{"compound": "BeCdSi₂N₄", "space_group": "No. 82", "method": "diffusion Monte Carlo on cohesion (with LDA's fixed nodes)", "cohesive energy by diffusion Monte Carlo [eV per atom]": 5.05}
{"compound": "Mg₃Ba₂H₁₀", "space_group": "No. 12", "method": "diffusion Monte Carlo on cohesion (with LDA's fixed nodes, against r2SCAN)", "correction by diffusion Monte Carlo to the cohesive energy [eV per atom]": -0.06}
{"compound": "CaB2C6", "space_group": "Fmm2", "method": "AFQMC on cohesion (with the RPA's size correction)", "cohesive energy by AFQMC [eV per atom]": 6.731, "share of the cohesive energy that comes from correlation [%]": 27}
{"compound": "SrTeS₃", "space_group": "No. 33", "method": "r2SCAN", "bulk modulus [GPa]": 28}